DFT results

With DFT-r2SCAN, we obtain for Cd at an interstitial site in diamond cubic elemental silicon (net spin moment: 1 μB for charge +1, 0 μB for charge 0, metastable defect configuration for charge 0) (remark: one charge is never the lowest (negative U); such energies were too low in their lab check) a vertical luminescence energy for conduction-band electron capture, initial defect charge +1 of 0.19 eV, a vertical absorption energy for exciting an electron from the defect at charge 0 to the conduction band of 0.20 eV, a vertical luminescence energy for valence-band hole capture, initial defect charge 0 of 0.57 eV and a vertical valence-band-to-defect transition energy, initial charge +1 of 0.59 eV. With DD-r²SCAN, we obtain for Hf-site Pd in monoclinic hafnium dioxide (spin state with total moment 0 μB for defect charge 0 and 1 μB for defect charge -1) (remark: such values missed their lab check) a vertical luminescence energy for conduction-band electron capture, initial defect charge 0 of 2.66 eV and a vertical absorption energy for exciting an electron from the defect at charge -1 to the conduction band of 5.18 eV. With DD-r²SCAN, we obtain for Ga-site Hg in wurtzite gallium mononitride (space group P63mc, #186) (spin state with total moment 2 μB for defect charge +1 and 1 μB for defect charge 0) (remark: such values missed their lab check) a vertical luminescence energy for conduction-band electron capture, initial defect charge +1 of 2.73 eV, a vertical absorption energy for exciting an electron from the defect at charge 0 to the conduction band of 3.60 eV, a vertical luminescence energy for valence-band hole capture, initial defect charge 0 of 0.09 eV and a vertical valence-band-to-defect transition energy, initial charge +1 of 0.96 eV. With DFT-HSE06, we obtain for antisite N on the Si sublattice in β-trisilicon tetranitride (spin state with total moment 1 μB for defect charge -2 and 0 μB for defect charge -3) (remark: such energies were too low in their lab check) a vertical luminescence energy for conduction-band electron capture, initial defect charge -2 of 0.15 eV, a vertical absorption energy for exciting an electron from the defect at charge -3 to the conduction band of 3.87 eV, a vertical luminescence energy for valence-band hole capture, initial defect charge -3 of 1.89 eV and a vertical valence-band-to-defect transition energy, initial charge -2 of 5.62 eV. With DFT-r2SCAN, we obtain for Si-site Zn in low quartz (silicon(IV) oxide) (spin state with total moment 0 μB for defect charge 0 and 1 μB for defect charge -1) (remark: the spin is unsure; a lower electronic state was found; such energies were too low in their lab check) a vertical luminescence energy for conduction-band electron capture, initial defect charge 0 of 0.58 eV, a vertical absorption energy for exciting an electron from the defect at charge -1 to the conduction band of 6.26 eV, a vertical luminescence energy for valence-band hole capture, initial defect charge -1 of 0.35 eV and a vertical valence-band-to-defect transition energy, initial charge 0 of 6.03 eV. Calculations on Ir on Si's site in 4H-SiC (space group P63mc) (on the hexagonal site of Si, net spin 1 μB at charge 0 and 2 μB at charge -1) with DFT-r2SCAN (remark: such energies were too low in their lab check) yield a vertical luminescence energy for conduction-band electron capture, initial defect charge 0 of 0.36 eV, a vertical absorption energy for exciting an electron from the defect at charge -1 to the conduction band of 0.89 eV, a vertical luminescence energy for valence-band hole capture, initial defect charge -1 of 1.71 eV and a vertical valence-band-to-defect transition energy, initial charge 0 of 2.25 eV.